DFT results

| compound | theory | result |
|---|---|---|
| cation-ordered rock-salt Li3NbO4(110) with a tetragonal AlGaAs2(100) [zincblende (110)] overlayer | r2SCAN+rVV10 | interface separation energy 0.793 J/m²; shortest interatomic distance across the interface 1.83 Å; interfacial dipole 1.68 eV |
| hexagonal Co(10-10) with a face-centered cubic Pt(111) overlayer, lattice match 2 | r2SCAN+rVV10 | interface separation energy 4.82 J/m²; shortest interatomic distance across the interface 2.48 Å; work function difference (Pt minus Co) 1.03 eV |